Formula  Symmetry  System  Theory  Result
tetragonal NaBHfO₄  I4̄, No. 82  -  HSE  calculated min. direct gap 5.907 eV; hole eff. mass (directional harmonic avg.) 2.987 m_e
rhombohedral Ga₅PBi₃Sb  R3m, No. 160  -  HSE  average volume per atom 28.9 Å3/atom
tetragonal ZrTi₄N₄  I4/m, No. 87  ε_biax = -4.5% in the (001) plane  HSE  average volume per atom 10.3 Å3/atom
α-titanium  P6₃/mmc, No. 194  -  LDA  mean density of states in a window of roughly ±0.2 eV centred on EF 1.135 states/eV per atom; avg. Fermi velocity vF 2.700 10⁵ m/s